First-principles data

Crystal, Symmetry, Theory, Plasma frequency [eV], Rms Fermi velocity [×10⁵ m/s], Resistivity times mean free path [×10⁻¹⁶ Ω m²], Lowest plasma frequency [eV], Highest plasma frequency [eV], Resistivity times mean free path along best axis [×10⁻¹⁶ Ω m²]
monoclinic MnGeO, Cm, r²SCAN, 4.34, 6.61, 19.3, 0.89, 5.60, 13.0